Computed values

formula & symmetry & case & functional & remark & result \\
\hline
zinc-blende SiGe & - & Sn-for-Ge substitution neighboring the H interstitial, an ordered alloy, charge 0, spin 1/2, about C3v symmetry, nucleus: Si with 1 H at 1.56 Å, 3 Ge at 2.39 Å and 1 Sn at 2.85 Å, 2.85 Å from the atom with the most spin & HSE & this charge is never the stable one; sensitive to the k-mesh; the isotropic part lacks core polarization & ²⁹Si HFC A$_{xx}$ (principal value of smallest magnitude) 1.58 MHz; intermediate-magnitude principal value of the ²⁹Si hyperfine tensor 1.58 MHz; largest-magnitude principal value of the ²⁹Si hyperfine tensor 5.57 MHz \\
reaction SiCH3* + H* → CH4* + Si* on Ni/Si-terminated NiSi(010) (axes b < a < c) & - & - & harmonic transition-state theory on rev-vdW-DF2 & this method missed its lab check on barriers & lg(k$_{f}$/s⁻¹) at 200 °C, site-normalised, unit coverages -7.8; lg(k$_{f}$/s⁻¹) at 300 °C, site-normalised, unit coverages -4.2; lg(k$_{f}$/s⁻¹) at 400 °C, site-normalised, unit coverages -1.6; log₁₀(k_−1/s⁻¹), reverse step, per site with θ = 1 for each reacting adsorbate, T = 300 °C -1.1 \\
amorphous In-Ga-Zn-O (In:Ga:Zn = 2:1:2) & - & In atom (bonded to 6 O; 3.28 Å from the defect) at interstitial H (charge +1; as a hydroxyl; nearest metals In at 2.5 Å, In at 2.5 Å, In at 2.7 Å, Zn at 3.0 Å and In at 3.3 Å) & r²SCAN & such values missed their lab check, which had only other elements; a learned potential made the glass & C_Q(¹¹⁵In) -144 MHz; EFG asymmetry parameter η 0.15 \\
an O vacancy near the interface of ZrO2/SiO2 on Si(001) & - & 3.7 Å into the amorphous ZrO2 from interface 3, the second interface of SiO2 with ZrO2, at a site bonded to 3 Zr & HISS & one site in one model; a metastable level in HSE06; a lower structure may be missing; the same calculation in HSE06 missed its lab check & (+2/+1) charge transition level above the Si VBM 0.68 eV \\
ZnInGaO4 & R3m & Co on Zn's site, ordered model, neutral, 3 unpaired electrons, 1e20 defects/cm³, averaged over directions & PBEsol (partly with r2SCAN force constants) + T-matrix and Boltzmann transport & the same calculation in r2SCAN missed its lab check; leaves out scattering by the defect's spin or reorientation; the real, disordered material conducts heat much less well; sensitive to a small gap between the defect's levels & κ$_{L}$ (300 K, defect mass perturbation only) 22.7 W/(m·K); lattice thermal conductivity κ$_{L}$ at 300 K including only the force-constant perturbation of the defect 22.5 W/(m·K) \\
HfZrO$_{4}$ (HZO) & Pc & La-for-Zr substitution neighboring the H interstitial, polar orthorhombic phase, Hf and Zr in alternate (001) planes, charge +1, spin 1/2, about C1 symmetry, nucleus: O with 1 O at 2.07 Å, 1 Hf at 2.08 Å, 1 Zr at 2.12 Å and 1 La at 2.31 Å, with the most spin & DD-PBE0 on HSE06 geometries & a lower, rearranged state exists & ¹⁷O A$_{iso}$ -56.0 MHz; ¹⁷O anisotropic HFCC A$_{aniso}$ (A∥ = A$_{iso}$ + 2A_aniso) -84.3 MHz; quadrupolar coupling constant χ of oxygen-17 -8.65 MHz; Voronoi atomic spin population ρ 0.511 electrons \\
Mo(CH$_{2}$CHCH$_{2}$)$_{4}$* dissociation to Mo(CH$_{2}$CHCH$_{2}$)$_{3}$(CH$_{2}$CHCH)* + H* on O/Mo(110) with 11.4 O atoms/nm² & - & supercell area of 1.75 nm² & optB88-vdW//rev-vdW-DF2 & the same calculation in rev-vdW-DF2 missed its lab check on clean surfaces' barriers; the layer has a lower arrangement that the search missed; the layer rearranges into a higher form than its reference, and a lower one may exist; a lower path may have been missed & activation energy from the adsorbed reactant 1.61 eV; TS energy vs. gas-phase reactant 0.39 eV \\
MgO & Fm-3m & Rh on Mg's site, charge +1, atom: O with 1 Rh at 2.08 Å and 5 Mg at 2.12 to 2.15 Å, 2.1 Å from the defect & HSE06 ΔSCF on r2SCAN geometries & such values missed their lab check & O 1s core-level shift relative to the perfect crystal 0.86 eV \\
K interstitial in a-Ru$_{37}$Ta$_{37}$N$_{26}$ & - & seeded in the largest open-volume sites and relaxed, site-averaged & RPBE on r2SCAN geometries & not checked against measurements; a learned potential made the glass & incorporation energy with respect to bulk K 2.97 eV \\
MgZn3Se4 & P-43m & interstitial Ni, an ordered alloy, with the pure elements as reservoirs & r2SCAN with HSE06 band edges & a lower state may be missing; not checked against measurements & formation energy (E$_{F}$ = E$_{g}$/2) 1.72 eV; energetically most favorable charge state, Fermi level halfway between VBM and CBM 1 e \\
amorphous In-Ga-Zn-O (In:Ga:Zn = 1:1:2) & - & O atom (neighbours Ga at 1.91 Å (which has 4 O), Ga at 1.98 Å (4 O), In at 2.19 Å (5 O), In at 2.26 Å (6 O); 2.0 Å from the defect) at an O vacancy (charge +2; the missing O was bonded to 1 In and 2 Ga; nearest metals Ga at 1.8 Å, In at 2.4 Å, Ga at 2.7 Å, Ga at 3.2 Å and In at 3.6 Å) & LAK with a full core hole on r2SCAN geometries & such values missed their lab check; a learned potential made the glass & O K-edge XAS onset shift vs. the same atom in the defect-free structure -0.10 eV; centre-of-gravity shift of the O K-edge absorption spectrum with respect to the same atom in the defect-free cell 0.07 eV \\
bulk ZnF2 & P42/mnm & etch reaction ZnF2(s) + Hacnac(g) → ZnF(acnac)(g) + HF(g) (acnac = 4-iminopent-2-en-2-olate) & RPBE//r2SCAN+rVV10 & only r2SCAN+rVV10 has a lab check's verdict & net reaction energy per atom removed 0.96 eV \\
hexagonal SiC (4H, P6₃mc) containing 7.6×10²⁰ Be atoms/cm³ in place of 1.56% of the C atoms & - & charge-neutral periodic doping, quasicubic site bonded to 4 silicon atoms, cell fixed to the undoped r2SCAN lattice, dopant site symmetry 3m, no spin-orbit interaction & HSE06 on r2SCAN geometries & not checked against measurements; another form is close in energy, and other methods may prefer it; the valence band edge is ill-defined & calculated centroid of the second-lowest majority-spin impurity band in the band gap, measured from the valence band maximum 0.58 eV; calculated bottom of the second-lowest in-gap impurity band in the majority-spin channel, referenced to the valence band maximum 0.52 eV; calculated E$_{top}$ − E$_{VBM}$ of the second-lowest majority-spin impurity band in the gap 0.75 eV; filling fraction of the second-lowest in-gap impurity band in the majority-spin channel 100 %; Be weight of the second-lowest majority-spin in-gap impurity band 23 %; site-projected weight on the neighbors of Be (second in-gap impurity band from the bottom, majority spin) 25 % \\
OH-terminated amorphous SiO$_{2}$ (4.1 OH nm⁻²) & - & band of the O-H stretch of hydrogen-bonded OH bonded to Si (one mode per cell) at the reacting site after the step O-H* + O-HfI3* → (O)2HfI2* + HI (earlier: HfI4 binds at O-H and loses I as HI), 1.5 nm² surface cell & rev-vdW-DF2 & such values missed their lab check in r2SCAN+rVV10; one small patch, and a learned potential made the glass; the product may have lower forms & harmonic vibrational frequency 3401 cm-1 \\
regular Si-Si bond with added H and OH near the interface of SiO2 on Si0.5Ge0.5(001) strained to Si & - & Si$_{0.5}$Ge$_{0.5}$ side of interface 1, d = 1.6 Å & HSE & one site in one model; shallow levels aren't counted; a lower structure may be missing; its depth differs with its charge & sole stable charge state within the Si$_{0.5}$Ge$_{0.5}$ band gap 0.00 e \\
hexagonal lanthana & P-3m1 & Sn-for-La substitution, spin magnetic moments of 0 and 1 μB in charge states -1 and -2, respectively, metastable in charge state -1 & r²SCAN & one charge is never the lowest (negative U); one charge would lose its carrier to a band; from an extrapolated curve; such values missed their lab check & relaxation energy in charge state -2, from the equilibrium geometry of charge state -1 1.27 eV; electron–phonon coupling strength (Huang–Rhys factor) in charge state -2, from the geometry of charge state -1 80 \\